First-principles data

We ran r2SCAN ΔSCF on r2SCAN+rVV10 geometries on a C atom (in C12H33HfN4; bonded to 3 H and C; C-C 1.53 Å; one of 3 alike) of reacted Hf(NEtMe)4 (turned into C12H33HfN4 (with H from the slab, on O)) on α-quartz SiO₂(0001) surface at a geminal hydroxyl coverage of 9.7 nm⁻² (coverage 0.70 per nm²) (remark: its lab check passed, but had no case like this; other products may be lower) and found that its C 1s XPS peak position on a binding-energy scale zeroed at the adsorbate-free surface's vacuum level and calibrated with one measured line is 290.01 eV.